According to vdW-DF-cx, Ag₅Sn in P-62m (biaxial ε_∥ = -1%, (0001) plane) has a density of states within about 0.2 eV of the Fermi level of 0.310 states/eV per atom.